DFT results

Ag2CuAl [P4/mmm] by EAM (force field) → shear modulus (Hill average) 40.54 GPa, Young's modulus (Hill average) 109.6 GPa, elastic constant C11 155.3 GPa, elastic constant C12 105.7 GPa, elastic constant C13 106.5 GPa, elastic constant C33 156.6 GPa